ZnInGaSeS3 in #1; r2SCAN; elastic stiffness C44: 36.0 GPa; elastic stiffness C55: 35.5 GPa; elastic stiffness C66: 32.0 GPa; elastic stiffness C14: -0.1 GPa; elastic stiffness C15: -2.9 GPa; elastic stiffness C16: 1.4 GPa